Calculated properties

We ran rev-vdW-DF2 on a bilayer of α-In2Se3-type Ga2Se3 (fourfold side up) on α-In2Se3-type Ga2Se3 (fourfold side down) midway between AbBcA BaCcB and AbBcA CbAaC stacking (sites lettered from the bottom, anions in capitals) (remark: not checked against measurements; sensitive to the choice of valence shells) and found that its relative energy ΔE (reference: AbBcA BaCcB stacking) is 18.18 meV per unit cell and its vertical separation between the closest atomic planes of neighboring layers is 3.225 Å. When a bilayer of α-In2Se3 (fourfold side up) on α-In2Se3 (fourfold side down) in AbBcA AcBbA stacking (sites lettered from the bottom, anions in capitals) is calculated with r2SCAN+rVV10 (remark: not checked against measurements; a layer's own planes slip at some shifts, so it may keep its form only by symmetry), the relative energy ΔE (reference: AbBcA BaCcB stacking) is 99.90 meV per unit cell and the vertical separation between the closest atomic planes of neighboring layers is 3.888 Å.